We ran HSE06 on Pt on Si's site next to interstitial C in diamond cubic Si (Fd-3m) (net spin 1 μB at charge +1 and 0 μB at charge 0, in a metastable form at charge 0) (remark: the same atoms are lower as another defect; a lower electronic state was found; such values missed their lab check) and found that its reorganisation energy λ for q = +1, starting at the q = 0 equilibrium geometry is 0.09 eV, its dimensionless Huang–Rhys coupling constant S for the defect relaxing in charge state +1 from its charge 0 geometry is 3.6, its effective vibrational energy ħΩ of the charge +1 state along the +1/0 configuration coordinate is 25 meV, its reorganisation energy λ for q = 0, starting at the q = +1 equilibrium geometry is 0.09 eV, its dimensionless Huang–Rhys coupling constant S for the defect relaxing in charge state 0 from its charge +1 geometry is 3.4 and its effective vibrational energy ħΩ of the charge 0 state along the +1/0 configuration coordinate is 26 meV. We ran r2SCAN on a W(i) center in monoclinic Al7BN8 (Cm) (an ordered alloy) (remark: this charge state isn't settled) and found that its tungsten Bader net charge at a total defect charge of -2 is 1.10 e. We ran r2SCAN on HSE06 geometries on Si on C's site next to vanadium (V, which isn't a vacancy) on Si's site in 4H-SiC (P63mc) (4H polytype, charge -1, spin 1, on the quasi-cubic site of C and the quasi-cubic site of Si, about C3v symmetry, nucleus: C with 3 Si at 1.83 to 1.84 Å and 1 V at 2.00 Å, 2.0 Å from the atom with the most spin, mean of 3 alike) and found that its ∫(ρ↑ − ρ↓) dV over the atom's Voronoi cell is 0.013 electrons. When the gas-phase ligand-exchange reaction SnCl4 + SiH(CH3)3 → SnHCl3 + SiCl(CH3)3 is calculated with PW6B95-D3(BJ)//ωB97X-D3(BJ) (remark: not checked against measurements), the Δ‡H at 298 K (singlet PES, referenced to separated reactants) is 101.4 kJ/mol. We ran HSE06 at r2SCAN's lattice on the (In(Ga) + B(Ga)) complex in α-GaN (charge +1, C1 symmetry, local vibrational mode: the 2nd highest of 9) and found that its harmonic frequency ω is 939 cm-1. When the reaction Cu(CH3CH(CH2)CH3)* → Cu* + CH3CH(CH2)CH3* on Al/Cu-terminated θ-CuAl2(101) is calculated with optB88-vdW//rev-vdW-DF2 (remark: this method puts whole depositions too far uphill; a bond is so stretched that an adsorbate may be little more than its pieces), the surface reaction energy ΔE, each adsorbate in its own cell is -0.28 eV. When the band of the symmetric N-H stretch of hydrogen-bonded NH2 bonded to Si (6 modes per cell) at the reacting site before the step N-H* + HfCl4 → N-HfCl3* + HCl on β-Si3N4(10-10) functionalized with NH2 at 4.5/nm² and NH at 4.5/nm² (1.3 nm² cell) is calculated with r2SCAN+rVV10 (remark: such values missed their lab check in r2SCAN+rVV10), the intensity-weighted centroid of the harmonic frequencies is 3420 cm-1 and the harmonic frequency ω of the deuterated analog (D for H) is 2478 cm-1. We ran RPBE on a C₃≡Si• defect near the nitrided SiO2/4H-SiC interface on the (0001) and (000-1) faces (0.7 Å into the 4H-SiC from interface 1, the Si face, (0001), of 4H-SiC against nitrided SiO2, total charge 0, reaction: Si-F + H2O → Si-OH + HF) (remark: one path at one site in one model; an end point may not be fully relaxed; not checked against measurements) and found that its activation energy of the reverse reaction is 1.78 eV. When the post-reaction complex of the ligand exchange MoO2Cl2 + In(CH3)3 → MoO2(CH3)Cl + In(CH3)2Cl in the gas phase (singlet) is calculated with ωB97X-D3(BJ), the relative entropy at 298 K and 1 bar (vs. separated reactants) is -180.8 J/(mol K), the O···In separation in the additional bonding contact between the reactants is 2.28 Å, the Mayer bond order of the additional O–In bond between the two reactants is 0.25 and the net Hirshfeld charge on the first reactant moiety is -0.22 e. When orthorhombic yttrium cobalt silicide (YCoSi2) (Cmcm) is calculated with RPBE (remark: not checked against measurements), the Sharvin conductance per unit area through the (001) plane is 0.750 ×10¹⁵ S/m², the Sharvin conductance per unit area through the (100) plane is 0.615 ×10¹⁵ S/m², the Sharvin conductance per unit area through the (010) plane is 0.323 ×10¹⁵ S/m², the Sharvin conductance per unit area through the (110) plane is 0.605 ×10¹⁵ S/m², the Sharvin conductance per unit area through the (101) plane is 0.695 ×10¹⁵ S/m² and the Sharvin conductance per unit area through the (011) plane is 0.735 ×10¹⁵ S/m². We ran HISS on an In(Hf) center in polar orthorhombic HfO2 (Pca21) (net spin 0 μB at charge -1 and 1 μB at charge -2) (remark: one charge is never the lowest (negative U); from an extrapolated curve; such barriers missed their lab check, and real ones can be far lower) and found that its classical e⁻ capture barrier (CCD curve crossing, q_initial = -1) is 0.26 eV and its ΔEb for e⁻ capture (Marcus), initial charge state -1 is 0.28 eV. When an ordered monolayer of the phosphonic acid C12H27O3P (R-PO(OH)2 → RPO3H* + ½ H2, R = dodecyl) on bare Al(111) (4.84 molecules per nm², 1 per cell) is calculated with optB88-vdW on rev-vdW-DF2 geometries (remark: not checked against measurements; a thicker slab binds a little more weakly), the per-molecule reaction energy ΔEr (from the uncoated surface and gaseous reactant, ΔEr < 0 favorable) is -3.94 eV. We ran r2SCAN on r2SCAN+rVV10 geometries on a P atom (bonded to 3 H, and to W of the surface) of intact adsorbed PH3 on clean W(110) (coverage 0.88 per nm²) (remark: at best metastable, as a reacted form is lower) and found that its Bader effective charge of phosphorus in the ground state is 1.39 e, its Bader atomic charge q(P) in the core-hole final state, hole charge counted is 0.15 e and its number of electrons gained by the adsorbate on core-hole formation from Bader analysis, which overestimates the charge transfer is 0.73. When cubic V (Im-3m) (in tension along [111], other stresses relaxed) is calculated with r2SCAN (remark: past the first instability in r2SCAN), the length of the most stretched V–V bond at 27.5% tensile strain is 3.293 Å, the length of the most stretched V–V bond at 30% tensile strain is 3.358 Å, the length of the most stretched V–V bond at 32.5% tensile strain is 3.422 Å, the length of the most stretched V–V bond at 35% tensile strain is 3.487 Å, the length of the most stretched V–V bond at 37.5% tensile strain is 3.551 Å and the length of the most stretched V–V bond at 40% tensile strain is 3.616 Å. When an O atom (bonded to 2 Si at 1.60 Å with an angle of 164°; 5.5 Å from the defect's centre; 3.6 Å into the amorphous SiO2 from the interface) at interstitial H (charge +1; 4.8 Å into the amorphous SiO2 from the interface) in a stack of SiO2/Si0.75Ge0.25(001) strained to Si is calculated with HSE06 ΔSCF (remark: atoms' shifts narrowly missed their lab check; one small model of the interface; the alloy is an ordered stand-in), the O 1s BE shift vs. the same atom without the defect is 0.54 eV. When the reaction Al(C2H5)3* + ZrCl4* → Al(C2H5)3Cl* + ZrCl3* on Al-terminated D023-ZrAl3(110) is calculated with harmonic transition-state theory on rev-vdW-DF2 (remark: this method missed its lab check on barriers; further bonds break past the saddle), the log10 of the forward reaction rate per site in s⁻¹ at unit coverages and 200 °C is -2.2, the log10 of the forward reaction rate per site in s⁻¹ at unit coverages and 300 °C is 0.5, the log10 of the forward reaction rate per site in s⁻¹ at unit coverages and 400 °C is 2.4 and the base-10 logarithm of the per-site reverse rate constant in s⁻¹ at 300 °C and unit coverages is 7.2. We ran BEEF-vdW on rescaled rev-vdW-DF2 geometries on outward diffusion of B at the Ni-terminated δ-Ni2Si(100) surface (axes b < a < c, 1.9 B atoms/nm², from its most stable site up to 2.15 Å deep to that on the surface) (remark: not checked against measurements) and found that its overall activation barrier Ea (not ZPE-corrected) is 1.23 eV. When one Kr atom in a-Si:H with 10 at.% H (H12Si108 model) (at one cell's lowest site, centred 2.16 Å from the nearest atom of the undisturbed glass, closest contact Kr to H 2.54 Å, at rest) is calculated with r2SCAN+rVV10 (remark: a learned potential made the glass), the highest harmonic eigenfrequency of the guest with the glass immobilised is 120 cm-1, the harmonic wavenumber ν̃ of the 2nd highest guest mode in a rigid glass matrix is 70 cm-1 and the 3rd largest harmonic wavenumber of the guest species with the host immobilized is 60 cm-1. We ran r2SCAN on SrF2 (Fm-3m) (fluorite-type structure, in tension along [110], other stresses relaxed) and found that its initial modulus of elasticity is 89 GPa. When the (Cl(O) + Ca(Al)) complex in alpha-Al2O3 (in its lowest form at each charge) is calculated with HSE06 (remark: not checked against measurements), the relaxation volume in charge state 0 is 22.3 Å^3, the slope of the defect formation energy versus biaxial strain in the (001) plane (tensile positive) for charge state 0 is -662 meV/%, the lowest slope of formation energy vs. tensile strain among defect orientations, uniaxial stress along [100], charge 0 is -250 meV/% and the strain derivative of the defect formation energy for uniaxial stress along [100] (tensile strain positive), charge state 0, maximum over defect orientations is -207 meV/%. When the entrance-channel complex of the gas-phase Ta(CH3O)2(CH3)Cl2 + CH3OH → Ta(CH3O)3Cl2 + CH4 protolysis (singlet) is calculated with ωB97M-V//ωB97X-D3(BJ) (remark: not checked against measurements), the relative enthalpy at 298 K (vs. separated reactants) is -59.4 kJ/mol. We ran CCSD(T)//ωB97X-D3(BJ) on the gas-phase ion-pair formation e⁻ + Hnacnac → CH3NHCCHC(CH3)NCH3⁺ + CH3⁻ + e⁻ (parent molecule: N,N'-dimethyl-2,4-pentanediimine (enamine)) (remark: not checked against measurements) and found that its thermochemical reaction threshold ΔE(0 K) is 10.05 eV. When a surface N atom (bonded to 2 Ta, and to Si of the adsorbate; 0.9 Å above the adsorbate-free surface's top heavy atom) beside reacted SiH3 (split into SiH (on N and Ta) and 2 × H (on Ta)) on distorted cubic TaN(100) without adsorbates (coverage 0.65 per nm²) is calculated with r2SCAN on r2SCAN+rVV10 geometries (remark: the thin slab distorts; the surface is metastable, as it has a lower form; other products may be lower), the Bader effective charge of nitrogen in the ground state is -1.72 e and the Bader atomic charge q(N) in the core-hole final state, hole charge counted is -1.44 e. When V_Ga near the interface of SiO2 on the polar faces of GaN (5.9 Å into the GaN from interface 1, the Ga face, (0001), of GaN against SiO2, at a site bonded to 4 N, Fermi level at the VBM of GaN, against α-Ga) is calculated with HISS (remark: one site in one model; a hybrid's energy for a metal is a doubtful reference; not checked against measurements), the formation energy (q = 0) is 8.03 eV and the formation energy (q = -1) is 9.64 eV.